Task: estimate the PBE result for ZnNi12La (Fm-3c).
Answer: V/N 12.8 Å3/atom

Task: estimate the PBEsol result for TaKS3 (R3m).
Answer: V/N 22.5 Å3/atom

Task: estimate the PBEsol result for RuOS (Pmn21) ((001)-plane biaxial strain: -1.6%).
Answer: V/N 11.7 Å3/atom

Q: What does SevenNet-l3i5+D3(BJ) (machine-learned potential) give for V2NbTaO10 (Amm2) ((001)-plane biaxial strain: +2%)?
A: The V/N is 16.4 Å3/atom.